[GW (G0W0@PBE)] HfSnO₄ (space group Cmmm), -0.8% biaxial strain in the (010) plane: calculated energy band gap = 4.21 eV
[PET-OMAD-S (machine-learned potential)] Ta₆CN₂ (space group P312), -1.2% uniaxial strain along [0001]: cell volume per atom = 13.2 A^3/atom
[PBE] HfSn3S8 (space group R-3m): cell volume per atom = 24.4 A^3/atom
[PBE] tungsten disulphide, isolated sheet (remark: doubtful): orientationally averaged effective hole mass (harmonic average) = 0.410 mₑ